At the r2SCAN level, hexagonal CaHf3B8 (P6/mmm, No. 191) shows an E_f of -0.8 eV atom⁻¹. According to optB86b-vdW, CsMo3S3 (P63/m) has an E_f of -0.9 eV atom⁻¹. At the r2SCAN level, monoclinic RbHf2Zr4As3Te6 (C2/m, No. 12) shows an E_f of -1.2 eV atom⁻¹. According to r2SCAN, monoclinic MnAl4C2 (C2/m, No. 12) has an E_f of -0.1 eV atom⁻¹. According to r2SCAN, YW2O6 (Pmc21) has an E_f of -2.6 eV atom⁻¹. According to r2SCAN, orthorhombic RuOsSi4 (Cmce, No. 64) has an E_f of -0.5 eV atom⁻¹. According to r2SCAN+rVV10, orthorhombic LiGe3N4 (Imm2, No. 44) has an E_f of -0.3 eV atom⁻¹. At the r2SCAN level, Ti4ZnB6 (Cmmm) shows an E_f of -0.9 eV atom⁻¹. According to PBEsol, monoclinic Sr4Pt5Cd (C2/m, No. 12) has an E_f of -0.7 eV atom⁻¹. According to r2SCAN, Sb2O3 (P212121) has an E_f of -1.4 eV atom⁻¹. When Sb2O3 (phase not stated) is measured, the formation enthalpy is -165.4 kcal/mol (291 K). According to HSE06, trigonal InS9 (P-3, No. 147) has an E_f of -0.1 eV atom⁻¹. At the r2SCAN+rVV10 level, monoclinic ZnN4H8Cl2 (C2/m, No. 12) shows an E_f of -0.5 eV atom⁻¹. According to r2SCAN, hexagonal Zr2Nb3MoB12 (P6/mmm, No. 191) has an E_f of -0.8 eV atom⁻¹. According to r2SCAN, monoclinic ScNbN2 (P21/m, No. 11) (without spin polarization) has an E_f of -1.7 eV atom⁻¹. According to r2SCAN, Zn5Ga9Ge5BN20 (I-4) has an E_f of -0.5 eV atom⁻¹. According to r2SCAN, orthorhombic RuBeSi (Fdd2, No. 43) has an E_f of -0.6 eV atom⁻¹.